Calculated properties

With MN15, we obtain for a neutral Te vacancy (site 3 of 5) in Cd2Hg4STe5 (space group P3m1) (36-atom cell) a theoretical largest spacing between adjacent energy levels near the Fermi level of 1.434 eV and a theoretical energy gap between occupied and unoccupied states of 1.434 eV.
Calculations on the orthorhombic V2Cr2GaSe8(110) surface (space group #44) (5.0 Å film) with DFT (r2SCAN) yield a work function Φ of 5.38 eV.
With hybrid DFT (HSE06), we obtain for the (11-20) surface of Ti3NbC2N2 (space group R3m) (4.6 Å film) (remark: doubtful: it includes the strain energy of another functional's geometry) a surface energy of 3.40 J m-2.
Calculations on the rhombohedral CdAlSbS(11-20) surface (space group #160) (8.5 Å film) with PBEsol+D3(BJ) yield an IP of 5.27 eV.
Calculations on a neutral Mg-on-Ga antisite defect (Mg_Ga) (9-fold site) in tetragonal Mg2Ga5 (space group #139) (28-atom cell) with HISS yield a density of states within about 0.4 eV of the Fermi energy of 0.209 states/eV per atom.
Calculations on the monoclinic CoAg3Cu2(100) surface (space group #12) (16.4 Å film) with DFT (r2SCAN) yield a density of states within about 0.2 eV of the Fermi energy of 0.367 states/eV per atom, a spin polarization near EF of -23.37 % and a largest atomic spin magnetic moment of 1.939 Bohr magnetons.
With rev-vdW-DF2, we obtain for a neutral B vacancy (V_B) in monoclinic Ba2CaPt7B2 (space group #12) (36-atom cell, from the pure elements) (remark: doubtful: it includes the strain energy of another functional's geometry) a formation enthalpy of 1.19 eV.
With r2SCAN+SOC, we obtain for the antifluorite Rb2O(110) surface (19.0 Å film) a surface energy of 0.31 J m-2.
Calculations on Lu at the Cd position (Lu_Cd) in NaCl-type CdS (6.25% Lu) with DFT (r2SCAN) yield a lattice constant a of 5.470 Å, a mean dopant–neighbour distance over the 6 closest atoms of 2.700 Å and a volumetric strain based on volume per atom of 0.916 %.
Calculations on W at the Nb position (W_Nb) (12-fold site) in tetragonal Nb5As4 (space group #87) (1 in 15) with DFT (PBEsol) yield an energy of substitution of 0.55 eV.
Calculations on a neutral Sm vacancy (V_Sm) in tetragonal SmBi2O4Br (space group #123) (32-atom cell) with hybrid DFT (HSE06) yield a total magnetization of the cell of 12.04 Bohr magnetons and a largest atomic spin magnetic moment of 4.852 Bohr magnetons.
Calculations on the (10-10) surface of HfAuAl (space group P-62m) (5.8 Å film) with DFT (PBEsol) yield a surface energy of 2.17 J m-2.
Calculations on a neutral Ag interstitial in Ca3Y3AgS8 (space group R-3m) (30-atom cell, from the pure elements) with PET-MAD-S 1.6 (machine-learned potential) yield a formation enthalpy of -0.10 eV.
Calculations on the tetragonal HfCo4As2(100) surface (space group #136) (10.4 Å film) with DFT (PBEsol) yield a density of states within about 0.2 eV of the Fermi energy of 1.119 states/eV per atom, a spin polarization near EF of -32.53 % and a largest atomic spin magnetic moment of 1.714 Bohr magnetons.
With mBJ, we obtain for a neutral O interstitial in CdZn2O3 (space group P21) (24-atom cell) a theoretical largest spacing between adjacent energy levels near the Fermi level of 2.196 eV and a theoretical energy gap between occupied and unoccupied states of 2.196 eV.
Calculations on Pb substituting for Li (6-fold site) in Li2MgCoF6 (space group R3) (1 in 8) with hybrid DFT (HSE06) (remark: doubtful: it includes the strain energy of another functional's geometry) yield an energy of substitution of 5.96 eV.